Simulation summary

formula	system	method	remark	result
hydroxylated monoclinic ZrO2(-111) facet bearing 4.5 bridging OH groups per square nanometer	reaction O-H* + HfCl4 → O-HfCl3* + HCl at a full inhibitor layer of trimethoxy(propyl)silane (bound by Si(nPr)(OMe)3 + H* → SiC5H13O2* + CH4O; 2.3 per nm²), less one molecule per cell,, 1.33 nm² supercell, gas pressure 10 Pa	transition-state theory on ωB97M-V//r²SCAN+rVV10	not checked against measurements; no saddle was found; the products lie above the transition state; with estimated vibrations	log10 of the reaction probability per collision (250 °C) 0.0
bare CoSi2(111), ending in a Si-Co-Si trilayer	surface Co atom (bonded to 7 Si, and to In of the adsorbate; 0.5 Å below the adsorbate-free surface's top heavy atom) beside intact adsorbed InCl3, coverage 0.91 per nm²	PBEsol ΔSCF on r²SCAN+rVV10 geometries	its lab check passed, but had no case like this; its calibration, in a metal, may not carry over; at best metastable, as a reacted form is lower	core-level Co 2p3/2 binding energy (from the Fermi level, calibrated to one measured line) 778.58 eV
surface step CH3CO* + O* → CH2CO* + OH* on the (110) face of molybdenum	-	r²SCAN+rVV10//rev-vdW-DF2	not checked against measurements	reaction energy (each species adsorbed separately) 0.90 eV
HCl-modified H-Si(111) (originally one H on each top Si, 2.6 HCl/nm² added)	recoil ejection of Cl from the surface, outward normal impulse on an outermost chlorine atom bound to 1 surface silicon atom, recoil energy 3.997 eV, one trajectory in a 1.15 nm² simulation cell at 0 K	r²SCAN molecular dynamics	-	largest displacement in the slab (as the Cl3Si comes clear) 0.26 Å